Formula; Symmetry; Case; Functional; Result
WNb5Al2; P-4m2; on the lattice of WMo5Al2; DFT (PBEsol); electronic density of states near the Fermi level (within about 0.2 eV) 1.155 states/eV per atom
SnSi7C2; Cm; -; MACE-MPA-0 (machine-learned potential); Debye temperature from elastic constants 454.9 K